the aqueous oxidation of the Si-Si bond of Si(SiH3)2(OH)-SiH3 (a cluster model of silicon) by H2O2, no further explicit waters, etchant at 1 mol/L, one-step oxidation by PBE0-D3(BJ)/SMD//B3LYP-D4 (remark: this method missed its lab check; a closed shell was kept, though an open one is lower) -> Gibbs energy of the transition state relative to the separated reactants (2 Si-O bonds form, Si-Si breaks, O-O breaks and H transfer, 25 °C) 127.1 kJ/mol
the aqueous cleavage of the Sn-N bond of Sn(OH)3-NHSn(OH)3 (a cluster model of the oxidised surface of a nitride of Sn) by acid hydrolysis with H3O⁺, 3 further explicit waters, etchant at 1 mol/L, hydrolysis by ωB97M-V/C-PCM//B3LYP-D4 (remark: this method missed its lab check; no saddle was found, so a constrained structure stands in for it; includes the metal's uptake of water; the metal may hold too few waters; forms with a further bridge, which can be much lower, were left out) -> Gibbs energy of the transition state relative to the separated reactants (Sn-N breaks, 25 °C) -46.1 kJ/mol
Ta-O bond breaking by acid hydrolysis (H$_3$O⁺, aqueous) in the TaO(OH)$_2$-OTaO(OH)$_2$ cluster model of Ta$_2$O$_5$, 1 further explicit water, etchant at 1 mol/L, hydrolysis by ωB97M-V/C-PCM//B3LYP-D4 (remark: this method missed its lab check; in ωB97M-V/SMD it lies below a neighboring minimum, so is no barrier from that side; includes the metal's uptake of water; the metal may hold too few waters; with so few waters the separated reactants lie too high, so the etchant seems too reactive; forms with a further bridge, which can be much lower, were left out) -> Gibbs energy of the transition state relative to the separated reactants (Ta-O breaks, 25 °C) -7.3 kJ/mol
aqueous cleavage of the Hf-O bond of HfF3-OSi(OH)3 (a cluster model of a silicate of Hf) by water, 3 further explicit waters, in pure water, hydrolysis by ωB97M-V/SMD//B3LYP-D4 (remark: this method missed its lab check; no saddle was found, so a constrained structure stands in for it; includes the metal's uptake of water; the metal may hold too few waters; forms with a further bridge, which can be much lower, were left out) -> Gibbs energy of the transition state relative to the separated reactants (Hf-O breaks, 25 °C) -22.1 kJ/mol
the aqueous oxidation of the Ge-H bond of Ge(SiH3)3-H (a cluster model of SiGe) by HO2⁻, 3 further explicit waters, etchant at 1 mol/L, one-step oxidation by ωB97M-V/SMD//B3LYP-D4 (remark: this method missed its lab check; probably too high, as this functional overestimates saddles with a long O-O bond) -> Gibbs energy of the transition state relative to the separated reactants (Ge-O forms, H-O forms, Ge-H breaks and O-O breaks, 25 °C) 126.4 kJ/mol
oxidative attack by aqueous peroxyacetic acid on the Ge–H bond of the Ge model cluster Ge(GeH$_3$)$_3$-H, 3 further explicit waters, etchant at 1 mol/L, one-step oxidation by ωB97M-V/SMD//B3LYP-D4 (remark: this method missed its lab check; probably too high, as this functional overestimates saddles with a long O-O bond) -> Gibbs energy of the transition state relative to the separated reactants (Ge-O forms, H-O forms, Ge-H breaks and O-O breaks, 25 °C) 117.7 kJ/mol
NH$_3$-mediated Zr–O bond hydrolysis in Zr(OH)$_3$–OZr(OH)$_3$ (ZrO$_2$ cluster model) in water, 3 further explicit waters, etchant at 1 mol/L, hydrolysis by LC-ωPBE-D3(BJ)/SMD//B3LYP-D4 (remark: this method missed its lab check; in ωB97M-V/SMD it lies below a neighboring minimum, so is no barrier from that side; includes the metal's uptake of water; the metal may hold too few waters; forms with a further bridge, which can be much lower, were left out) -> Gibbs energy of the transition state relative to the separated reactants (Zr-O breaks, 25 °C) -17.9 kJ/mol
Si(SiH$_3$)$_3$-Cl + OH⁻ (Si-Cl cleavage in water, cluster model of halogen-etched Si), 3 further explicit waters, etchant at 1 mol/L, direct path with no adduct by r2SCAN-D4/SMD//B3LYP-D4 (remark: this method missed its lab check; in ωB97M-V/SMD it lies below a neighboring minimum, so is no barrier from that side) -> Gibbs energy of the transition state relative to the separated reactants (Si-O forms, Si-Cl breaks and 2 H transfers, 25 °C) 31.8 kJ/mol
aqueous-phase rupture of the Zr–N linkage in Zr(OH)$_3$-NHZr(OH)$_3$, a molecular model of surface-oxidised zirconium nitride, by water alone, 3 further explicit waters, in pure water, hydrolysis by LC-ωPBE-D3(BJ)/SMD//B3LYP-D4 (remark: this method missed its lab check; no saddle was found, so a constrained structure stands in for it; includes the metal's uptake of water; the metal may hold too few waters; forms with a further bridge, which can be much lower, were left out) -> Gibbs energy of the transition state relative to the separated reactants (Zr-N breaks, 25 °C) -90.0 kJ/mol
oxidation of the Si–H bond in the silicon cluster model SiH(SiH$_3$)$_2$–H by aqueous H$_2$SO$_5$, 3 further explicit waters, etchant at 1 mol/L, its parts already together, one-step oxidation by ωB97M-V/C-PCM//B3LYP-D4 (remark: this method missed its lab check; probably too high, as this functional overestimates saddles with a long O-O bond) -> Gibbs energy of the transition state relative to the separated reactants (Si-O forms, H-O forms, Si-H breaks, O-O breaks and H transfer, 25 °C) 153.8 kJ/mol
Si(SiH$_3$)$_3$-Br + OH⁻ (Si-Br cleavage in water, cluster model of halogen-etched Si), 3 further explicit waters, etchant at 1 mol/L, direct path with no adduct by PBE0-D3(BJ)/SMD//B3LYP-D4 (remark: this method missed its lab check; no saddle was found, so a constrained structure stands in for it; in ωB97M-V/SMD it lies below a neighboring minimum, so is no barrier from that side) -> Gibbs energy of the transition state relative to the separated reactants (Si-O forms, Si-Br breaks and H transfer, 25 °C) 34.9 kJ/mol
the aqueous oxidation of the Ge-H bond of GeH(GeH3)2-H (a cluster model of germanium) by HO2⁻, 4 further explicit waters, etchant at 1 mol/L, one-step oxidation by ωB97M-V/C-PCM//B3LYP-D4 (remark: this method missed its lab check; probably too high, as this functional overestimates saddles with a long O-O bond) -> Gibbs energy of the transition state relative to the separated reactants (Ge-O forms, H-O forms, Ge-H breaks and O-O breaks, 25 °C) 143.7 kJ/mol
the aqueous cleavage of the Si-O bond of Si(CH3)2(OSi(CH3)3)-OSi(CH3)3 by acid hydrolysis with H3O⁺, 3 further explicit waters, etchant at 1 mol/L, direct path with no adduct by r2SCAN-D4/SMD//B3LYP-D4 (remark: this method missed its lab check; the vibrations don't confirm a saddle; probably too high, as the hydronium must stay beside the bond) -> Gibbs energy of the transition state relative to the separated reactants (Si-O forms, Si-O breaks and H transfer, 25 °C) 91.6 kJ/mol